compound, space group, functional, theoretical band gap [eV]
SnAs, C2/m, hybrid DFT (HSE06), 0.52
Zn2FeRu(P2O7)2, P-1, hybrid DFT (HSE06), 2.82